- ZnO (space group P63/mmc): MACE-MPA-0+D3(BJ) (machine-learned potential) enthalpy of formation -1.29 eV/atom [measured: ZnO (P63mc): formation enthalpy = -350.46 kJ/mol, or -1.8161 eV/atom (single crystal, 298.15 K, calorimetry)]
- Sc₂V₂IrCu (space group P4/mmm, No. 123): SevenNet-l3i5 (machine-learned potential) enthalpy of formation -0.17 eV/atom
- MgHgZn₂S₄ (space group P3m1, No. 156): DFT-PBE enthalpy of formation -0.76 eV/atom
- WTiV₂O₈ (space group Pm, No. 6): WC enthalpy of formation -2.61 eV/atom
- K2TaNbO6 (space group P4/mmm): DFT (r2SCAN) (remark: doubtful: it includes the strain energy of another functional's geometry) enthalpy of formation -2.82 eV/atom
- Pb3CdTe4 (space group Imma): DFT (r2SCAN) enthalpy of formation -0.47 eV/atom
- Mn2Sb3V3O14 (space group R-3m): PBE+U enthalpy of formation -2.02 eV/atom
- ZrWS2 (space group Pmm2): MACE-MPA-0 (machine-learned potential) enthalpy of formation -0.79 eV/atom
- lutetium chloride (LuCl₃) (space group P6₃/m, No. 176): rSCAN (remark: doubtful: it includes the strain energy of another functional's geometry) enthalpy of formation -2.48 eV/atom [measured: LuCl3 (monoclinic, C2/m): formation enthalpy = -2.46 eV/atom]
- AuGaF₄ (space group Cmmm, No. 65): PBE+D3(BJ) enthalpy of formation -1.71 eV/atom
- iridium diselenide (IrSe₂) (space group P3̄m1, No. 164): MS2 (remark: doubtful: it includes the strain energy of another functional's geometry) enthalpy of formation -0.21 eV/atom
- NbWSe₄ (space group P6̄m2, No. 187): optB86b-vdW enthalpy of formation -0.69 eV/atom
- SiGe (space group P6₃/mmc, No. 194): DFT-PBEsol enthalpy of formation 0.27 eV/atom
- Li3Fe3SbO8 (space group C2/m): PBE+U enthalpy of formation -1.92 eV/atom
- strontium nitride chloride (Sr₂NCl) (space group R3̄m, No. 166): DFT-PBE enthalpy of formation -1.44 eV/atom
- SrCr₂Ta₂O₉ (space group Aea2, No. 41): PBE+U enthalpy of formation -2.94 eV/atom
- In2Ga2PBi3 (space group Pmm2): PBE+D3(BJ) (remark: doubtful: it includes the strain energy of another functional's geometry) enthalpy of formation 0.02 eV/atom
- Ag₂NiO₂F (space group P3̄m1, No. 164): PBE+U enthalpy of formation -0.87 eV/atom
- In₂GaP₂Sb (space group P3m1, No. 156): LAK (remark: doubtful: it includes the strain energy of another functional's geometry) enthalpy of formation -0.30 eV/atom
- CoCu₇In₄ (space group P3̄m1, No. 164): PET-OMat-S (machine-learned potential) enthalpy of formation 0.09 eV/atom
- CdNiPCl (space group I4̄m2, No. 119): MACE-MPA-0 (machine-learned potential) enthalpy of formation -0.09 eV/atom
- CdPbSSe (space group Pmm2, No. 25): DFT-PBEsol enthalpy of formation -0.41 eV/atom
- CuAu-ordered GaAlAs₂ (space group P4̄m2, No. 115): PBE+D3(BJ) enthalpy of formation -0.36 eV/atom
- RuIrNiAl (space group R3m): DFT (LDA) (remark: doubtful: it includes the strain energy of another functional's geometry) enthalpy of formation -0.08 eV/atom